Computed values

When scheelite-type yttrium orthovanadate (001) (t_film = 8.3 Å) is calculated with DFT (PBEsol), the surface energy is 0.77 J/m2. We ran PET-OMat-S (machine-learned potential) on C54-titanium disilicide (001) (t_film = 8.6 Å) and found that its surface energy is 1.70 J/m2. When the (100) surface of HfZrO4 in Pmmn (8.9 Å film) is calculated with r2SCAN+D3(BJ), the surface energy is 1.91 J/m2. We ran WC on fluorite-type cobalt disilicide (111) in Fm-3m (t_film = 9.2 Å) (remark: doubtful: it includes the strain energy of another functional's geometry) and found that its surface energy is 1.72 J/m2.